* amorphous In-Ga-Zn oxide (In:Ga:Zn = 1:4:1), O atom (bonded to 1 In, 1 Ga and 1 Zn; 2.74 Å from the defect) at an O vacancy (charge +2; the missing O was bonded to 1 In and 2 Ga; nearest metals Ga at 2.6 Å, In at 2.7 Å, Ga at 3.1 Å, Ga at 3.3 Å and Zn at 3.4 Å): HSE06 on r²SCAN geometries (remark: such values missed their lab check; a learned potential made the glass; includes a lasting rearrangement of the glass; the sign means little, as η is near 1) quadrupole coupling C_Q of ¹⁷O -4.60 MHz
* InGaZnO4 (amorphous, low density, 5.24 g/cm³), O atom (bonded to 2 In and 1 Zn at 1.90 to 2.12 Å), quenched sample no. 2, free of defects: HSE06 on r²SCAN geometries (remark: such values missed their lab check; a learned potential made the glass) quadrupole coupling C_Q of ¹⁷O 4.27 MHz
* amorphous In-Ga-Zn oxide (In:Ga:Zn = 5:1:3), O atom (bonded to 2 In and 2 Zn; 2.55 Å from the defect) at interstitial H (charge -1; as H on metal; nearest metals In at 1.8 Å, Zn at 1.9 Å, In at 2.7 Å, Zn at 2.8 Å and Zn at 3.6 Å): r²SCAN (remark: such values missed their lab check; a learned potential made the glass; usually not the lowest form at this charge) quadrupole coupling C_Q of ¹⁷O 1.07 MHz, field-gradient asymmetry η 0.09
* a-InGaZnO (In:Ga:Zn = 10:1:1), O atom (bonded to 4 In; 2.61 Å from the defect) at an O vacancy holding two H (charge 0; as two H on metals; the missing O was bonded to 3 In and 1 Zn; nearest metals In at 2.1 Å, In at 2.2 Å, Zn at 2.3 Å, In at 3.1 Å and In at 3.2 Å): r²SCAN (remark: such values missed their lab check; a learned potential made the glass) quadrupole coupling C_Q of ¹⁷O -2.91 MHz, field-gradient asymmetry η 0.54
* amorphous In-Ga-Zn oxide (In:Ga:Zn = 2:1:2), O atom (bonded to 1 Ga and 3 Zn; 2.64 Å from the defect) at an O vacancy holding one H (charge +1; as H on metal; the missing O was bonded to 2 In and 2 Zn; nearest metals Zn at 1.8 Å, Zn at 1.9 Å, In at 2.2 Å, In at 2.6 Å and Ga at 3.4 Å): r²SCAN (remark: such values missed their lab check; a learned potential made the glass; the sign means little, as η is near 1) quadrupole coupling C_Q of ¹⁷O 2.10 MHz, field-gradient asymmetry η 0.96
* amorphous ternary oxide containing indium and zinc in a mole ratio of 1 to 5, O atom (bonded to 2 In and 2 Zn; 3.02 Å from the defect) at an O vacancy holding two H (charge 0; as two H on metals; the missing O was bonded to 3 In; nearest metals In at 2.0 Å, In at 2.3 Å, In at 2.8 Å, Zn at 3.5 Å and Zn at 3.6 Å): LAK on r²SCAN geometries (remark: such values missed their lab check; a learned potential made the glass) quadrupole coupling C_Q of ¹⁷O -2.79 MHz
* a-InGaZnO (In:Ga:Zn = 4:2:3), O atom (bonded to 2 In and 1 Zn at 1.94 to 2.16 Å), quenched sample no. 1, free of defects: LAK on r²SCAN geometries (remark: such values missed their lab check; a learned potential made the glass; the sign means little, as η is near 1) quadrupole coupling C_Q of ¹⁷O 2.78 MHz
* a-InGaZnO (In:Ga:Zn = 2:1:1), O atom (bonded to 2 In and 2 Zn at 1.92 to 2.17 Å), quenched sample no. 3, free of defects: r²SCAN with semicore states (remark: such values missed their lab check; a learned potential made the glass) quadrupole coupling C_Q of ¹⁷O 0.72 MHz
* amorphous ternary oxide containing indium and zinc in a mole ratio of 2 to 1, O atom (bonded to 2 In and 2 Zn; 3.98 Å from the defect) at an O vacancy holding two H (charge +2; as one H on metal and a hydroxyl; the missing O was bonded to 4 In; nearest metals In at 2.1 Å, In at 2.2 Å, In at 2.7 Å, In at 3.1 Å and In at 3.5 Å): HSE06 on r²SCAN geometries (remark: such values missed their lab check; a learned potential made the glass) quadrupole coupling C_Q of ¹⁷O -3.43 MHz
* a-InGaZnO (In:Ga:Zn = 1:1:2), O atom (neighbours Ga at 1.92 Å (which has 4 O), Zn at 1.97 Å (4 O), Zn at 1.99 Å (4 O), Zn at 2.05 Å (4 O); 2.48 Å from the defect) at an O vacancy (charge +2; the missing O was bonded to 1 In and 3 Zn; nearest metals Zn at 2.0 Å, Zn at 2.0 Å, Zn at 2.3 Å, In at 2.4 Å and In at 3.3 Å): LAK on r²SCAN geometries (remark: such values missed their lab check; a learned potential made the glass; includes a lasting rearrangement of the glass) quadrupole coupling C_Q of ¹⁷O 2.01 MHz, field-gradient asymmetry η 0.86
* amorphous In-Ga oxide (In:Ga = 1:1), O atom (bonded to 3 In and 1 Ga; 3.41 Å from the defect) at interstitial H (charge -1; as a hydroxyl; nearest metals In at 2.7 Å, In at 2.7 Å, Ga at 2.9 Å, In at 3.0 Å and In at 3.0 Å): LAK on r²SCAN geometries (remark: such values missed their lab check; a learned potential made the glass; metals trap two of the electrons, and in HSE06 such forms are almost never as stable as charge +1) quadrupole coupling C_Q of ¹⁷O -1.64 MHz
* amorphous Ga-Zn oxide (Ga:Zn = 1:2), O atom (bonded to 1 Ga and 3 Zn; 2.92 Å from the defect) at interstitial H (charge -1; as a hydroxyl; nearest metals Zn at 2.3 Å, Zn at 2.4 Å, Ga at 2.6 Å, Ga at 2.6 Å and Ga at 2.9 Å): LAK on r²SCAN geometries (remark: such values missed their lab check; a learned potential made the glass; metals trap two of the electrons, and in HSE06 such forms are almost never as stable as charge +1) quadrupole coupling C_Q of ¹⁷O -2.65 MHz
* amorphous In-Ga oxide (In:Ga = 1:5), O atom (bonded to 3 Ga; 2.18 Å from the defect) at an O vacancy holding two H (charge 0; as two H on metals; the missing O was bonded to 3 Ga; nearest metals Ga at 2.0 Å, Ga at 2.0 Å, Ga at 2.5 Å, Ga at 3.2 Å and Ga at 3.6 Å): r²SCAN (remark: such values missed their lab check; a learned potential made the glass) quadrupole coupling C_Q of ¹⁷O 7.64 MHz, field-gradient asymmetry η 0.19
* a-InGaZnO (In:Ga:Zn = 3:1:2), O atom (bonded to 3 In and 1 Zn; 3.39 Å from the defect) at an O vacancy holding one H (charge -1; as H on metal; the missing O was bonded to 3 In and 1 Zn; nearest metals In at 1.7 Å, In at 2.1 Å, In at 2.5 Å, In at 2.7 Å and Zn at 3.7 Å): r²SCAN (remark: such values missed their lab check; a learned potential made the glass; it may ionize in a larger cell; metals trap two of the electrons, and in HSE06 such forms are almost never as stable as charge +1) quadrupole coupling C_Q of ¹⁷O 2.68 MHz, field-gradient asymmetry η 0.63
* amorphous ternary oxide containing indium and zinc in a mole ratio of 1 to 1, O atom (bonded to 3 In and 1 Zn; 2.76 Å from the defect) at interstitial H (charge +1; as a hydroxyl; nearest metals In at 2.5 Å, In at 2.6 Å, In at 2.9 Å, In at 3.2 Å and Zn at 3.2 Å): HSE06 on r²SCAN geometries (remark: such values missed their lab check; a learned potential made the glass; includes a lasting rearrangement of the glass) quadrupole coupling C_Q of ¹⁷O 1.73 MHz
* amorphous In-Ga-Zn oxide (In:Ga:Zn = 4:1:1), O atom (bonded to 2 In and 1 Ga; 3.12 Å from the defect) at interstitial H (charge -1; as a hydroxyl; nearest metals Zn at 2.3 Å, Ga at 2.5 Å, In at 2.5 Å, Zn at 2.7 Å and Ga at 2.8 Å): LAK on r²SCAN geometries (remark: such values missed their lab check; a learned potential made the glass; it may ionize in a larger cell; metals trap two of the electrons, and in HSE06 such forms are almost never as stable as charge +1) quadrupole coupling C_Q of ¹⁷O 3.60 MHz